orthorhombic niobium pentoxide in Pmmn was studied in r2SCAN+D3(BJ), where its formation energy equals -2.87 eV atom⁻¹. As measured, Nb2O5 (phase not stated) has a formation enthalpy of -455.2 kcal/mol (298 K, combustion calorimetry).
Within SevenNet-l3i5 (machine-learned potential), SrAgO2 in C2/m is found to have a cell volume per atom of 16.0 Å3/atom.
The (110) surface of SiN2 in Pa-3 (6.3 Å film) was studied in hybrid DFT (HSE06), where its electron affinity χ equals 4.54 eV.
Within DFT (PBEsol), a (10-10)-oriented trigonal PtNi₅ surface in P-3m1 (d_slab = 8.9 Å) is found to have a density of states within about 0.2 eV of the Fermi energy of 1.641 states/eV per atom, a spin polarization around the Fermi energy of -70.52 % and a maximum atom-resolved spin moment of 0.813 μB.
tetragonal IrCoGe₄ in P4/mmm was studied in DFT (PBEsol), where its formation energy equals -0.22 eV atom⁻¹.
Within DFT (PBEsol), FeAuZn in P4/nmm is found to have a lowest zone-center optical phonon frequency (negative if imaginary) of 56.30 cm^-1.
A (10-10) film of Ti6NiAs2 (about 12 Å thick (on the ordered crystal's own axes)) was studied in hybrid DFT (HSE06), where its theoretical electronic band gap equals 0.00 eV.
a (11-20)-oriented trigonal MgAcReO₆ surface in P312 (d_slab = 10.5 Å) was studied in HSEsol, where its theoretical smallest valence-to-conduction band gap at the same k-point equals 2.036 eV.
RbNa5As2 in Immm was studied in DFT (PBEsol), where its cell volume per atom equals 31.4 Å3/atom.
Within DFT (r2SCAN), a (111)-oriented cubic Ba₂Sr₆Au surface in Fm-3m (d_slab = 14.1 Å) is found to have a mean nearest-neighbour (NN) spacing of 3.346 Å, a height difference between the highest and lowest nuclei in the film of 10.64 Å and a shortest interatomic distance of 3.058 Å.
Within DFT (r2SCAN), rhombohedral Pb₃Sn₂STe₄ in R3m is found to have a formation energy of -0.43 eV atom⁻¹.
a (0001)-oriented rhombohedral La₂Pd₆Al surface in R-3m (d_slab = 17.4 Å) was studied in DFT (PBEsol), where its density of states within about 0.2 eV of the Fermi energy equals 0.310 states/eV per atom.
orthorhombic NbRuRhPt in Pmmm was studied in DFT (LDA), where its density of states within about 0.4 eV of the Fermi energy equals 0.635 states/eV per atom.
monoclinic V₃TeSe₅ in Cm was studied in r2SCAN+D3(BJ), where its cell volume per atom equals 20.3 Å3/atom.
Within DFT (r2SCAN), a (0001)-oriented film of Ir₄Co (~11 Å slab cut parallel to {111} of the cubic parent structure, with Pt occupying the outermost Ir sites) is found to have a density of states within about 0.2 eV of the Fermi energy of 1.221 states/eV per atom, a spin polarization around the Fermi energy of 7.45 % and a maximum atom-resolved spin moment of 1.799 μB.
a (100)-oriented tetragonal RhNi₃ surface in I4/mmm (d_slab = 3.5 Å) was studied in HSEsol, where its theoretical electronic band gap equals 0.00 eV.